HSE06 on r2SCAN+rVV10 geometries gives polar orthorhombic (Pca21) HfO2 with Ce on 6.25% of the cation sites (stress-free, one quasi-random Hf30Ce2O64 cell, uniform polarization reversal with the polar and spacer layers swapping roles) (remark: not checked against measurements; may be too low, as this method's own top may lie elsewhere; another path to the same state is lower) a polarisation switching barrier of 40.2 meV per formula unit.

scalar-relativistic CCSD(T) gives an isolated pair of neutral N and Hf atoms (lowest electronic state found, relative to the separate atoms) (remark: not checked against measurements) an interaction energy at a separation of 0.5 Å of 750.3 eV, an interaction energy at a separation of 0.6 Å of 413.2 eV and an interaction energy at a separation of 0.7 Å of 232.1 eV.

ωB97M-V//ωB97X-D3(BJ) predicts that the reactant complex of the gas-phase reaction Hf(N(CH3)2)4 + SiH(NH2)3 → HfH(N(CH3)2)3 + Si(NH2)3(N(CH3)2) (singlet; second reactant: a molecular model of a hydride on nitride; surface modeled: silicon nitride) (remark: not checked against measurements) has a H_rel (298 K, separated reactants as zero) of -97.2 kJ/mol.

binary-encounter-Bethe (BEB) theory on Hartree-Fock orbitals with an ωB97M-V threshold predicts that gaseous tBuCl (name: tert-butyl chloride) has a peak electron-impact total ionization cross section (TICS) of 13.8 Å².

r2SCAN meta-GGA gives interstitial H in amorphous InGaZnO4 (cooled at 3 K/ps) (charge -1, with H bonded to Zn at 1.82 Å, In at 2.01 Å, In at 2.37 Å, and 2.34 Å from the nearest O) (remark: a learned potential made the glass; this method's wavenumbers just missed their lab check) a harmonic ν_max of H of 1323 cm-1 and a Q_B(H) of -0.50 e.

HISS gives an O vacancy near the interface of amorphous HfO2 on amorphous In2O3 (2.4 Å into the amorphous In2O3 from interface 1, total charge +2, reaction: H in the O vacancy + H on a nearby anion → the vacancy + H2) (remark: one path at one site in one model; an end point may not be fully relaxed; may include a change elsewhere in the stack; not checked against measurements) an energy of the transition state relative to the final state of 0.42 eV.

PBEsol on rescaled r2SCAN geometries predicts that a free-standing 1.24 nm thick (010) film of TiSi2 (Fddd) (with a the shortest axis and c the longest, 18 atomic layers, both faces Si-terminated and cut 0.72 Å above the next Ti layer, 300 K, current along [100]) (remark: not checked against measurements) has a conductance per unit width in the ballistic limit of 9.37 G₀/nm, a ballistic conductance per unit cross-sectional area of 0.590 ×10¹⁵ S/m², a Sharvin conductance per unit area relative to the bulk value of 0.878 and a (σ/τ)/(σ/τ)_bulk at equal constant τ of 0.608.

ωB97M-V//ωB97X-D3(BJ) gives the gas-phase dissociative ionization e⁻ + AlMe2(NH3) → AlMe2 + NH3⁺ + 2 e⁻ (remark: not checked against measurements) a thermodynamic threshold (T = 0 K) of 10.91 eV.

r2SCAN+rVV10 gives Sc-doped layered hexagonal AlN (16.7% of cation sites, layers held flat) (ε_xx = ε_yy = 0% referred to the wurtzite phase's (0001) plane, one SQS realization, Al40Sc8N48) a volume/cation of 19.46 Å^3, a lattice parameter ratio c/a of 1.398 and an average in-plane stress (positive = tensile, negative = compressive) of -30.6 GPa.

r2SCAN on HSE06 geometries predicts that a gallium antisite on the nitrogen site in wurtzite gallium nitride (charge 0, spin 1, about C3v symmetry, nucleus: Ga with 3 N at 1.92 to 1.94 Å and 1 Ga at 2.30 Å, 2.3 Å from the atom with the most spin, mean of 3 alike) has a ⁶⁹Ga quadrupole coupling constant of 17.6 MHz and a spin density integrated over the atom's Voronoi cell of 0.186 electrons.

r2SCAN+rVV10 with HSE06 band edges predicts that a substitutional boron impurity at the antimony site in aluminum antimonide (AlSb) (F-43m, #216) (using elemental reference phases for the atomic chemical potentials) (remark: not checked against measurements) has a formation energy with the Fermi level at midgap of 2.10 eV and a preferred defect charge q with the electron chemical potential at mid-gap of -2 e.

r2SCAN meta-GGA predicts that an H atom (of a hydroxyl; nearest O at 0.983 and 1.73 Å; its O has In at 2.07 Å (which has 5 O), In at 2.26 Å (7 O)) at interstitial H (charge -1; as a hydroxyl; nearest metals In at 2.4 Å, In at 2.5 Å, In at 2.9 Å, Ga at 2.9 Å and Ga at 3.3 Å) in non-crystalline In–Ga–Zn oxide with [In]:[Ga]:[Zn] = 3:1:1 (remark: such values missed their lab check, which had only other elements; a learned potential made the glass; metals trap two of the electrons, and in HSE06 such forms are almost never as stable as charge +1) has a quadrupolar coupling C_Q(²H) of 0.240 MHz and an EFG asymmetry parameter η of 0.11.

r2SCAN+rVV10 predicts that the reaction SiH2* → Si* + H2(g) (elimination from an adsorbed fragment; the group's H leaves with one of its own H atoms) bridging neighbouring atoms of two dimers in one row (Ge and Ge) on otherwise clean germanium (001)-(2×1) surface (2.56 nm² simulation cell) has a ΔE_ZPE of activation of -0.12 eV and a change in the reaction energy on including ZPE, with the products fully separated of -0.15 eV.

HSE06 on r2SCAN geometries gives a Ga atom (bonded to 4 O; to 5 O without the defect; 1.93 Å from the defect) at an O vacancy (charge 0; the missing O was bonded to 3 Ga; nearest metals Ga at 1.3 Å, Ga at 1.8 Å, Ga at 1.9 Å, Ga at 3.2 Å and Ga at 3.4 Å) in Ga2O3 with an amorphous structure (remark: such values missed their lab check; a learned potential made the glass; includes a lasting rearrangement of the glass) a nuclear quadrupole coupling constant C_Q of ⁷¹Ga of 41.2 MHz.

RPBE gives C substitution for Si at the (101) TB in MnP-type NiSi (one solute per 1.01 nm² of boundary area) (remark: not checked against measurements; the fracture surfaces are metastable) a Rice-Wang change in work of separation per solute atom, solute left in its as-cleaved position (negative if embrittling) of -0.65 eV.

rev-vdW-DF2 gives Zn in place of one Ru atom 0.2 Å below the Ru/Si-terminated CsCl-type RuSi(110) surface (remark: this method missed its lab check on pure metals) a substitution energy of Zn for Ru relative to bulk Zn and bulk Ru of 1.03 eV and a ΔE_seg (this site minus the equivalent site at 4.2 Å depth) of -1.73 eV.